crystal, space group, functional, result
Ga₃PtNb₂, No. 194, DFT (r2SCAN), elastic constant (C11) 293 GPa; elastic constant (C12) 115 GPa; elastic constant (C13) 129 GPa; elastic constant (C33) 340 GPa; elastic constant (C44) 88.3 GPa
Y2VIr4Si3, P-4m2, DFT (r2SCAN), "sizes of spin moments (with spin-orbit coupling, V) 0.72 μB; net spin moment (with spin-orbit coupling) 1.10 μB per formula unit"
MnZn₄Te₅, No. 82, r2SCAN+rVV10, electron effective mass 1.20 m_e
WRb₂Se₄, No. 62, r2SCAN+rVV10, electron effective mass 1.00 m_e
CsRuAs₂O₈, No. 147, DFT (r2SCAN), formation energy -1.35 eV/atom
Sn₂TiSe₆, No. 12, r2SCAN+rVV10, hole density of states mass 1.0 m_e; effective density of valence states at 300 K 2.5e+19 per cm³; distance to the next valence band 0.04 eV
ZnV₁₂Ge₃, No. 47, DFT (r2SCAN), mean Bader basin volume (V) 12.0 Å³; mean Bader basin volume (Zn) 16.3 Å³; mean Bader basin volume (Ge) 18.4 Å³
TiAtCl2, Amm2, r2SCAN+U+rVV10, electron effective mass 8.50 m_e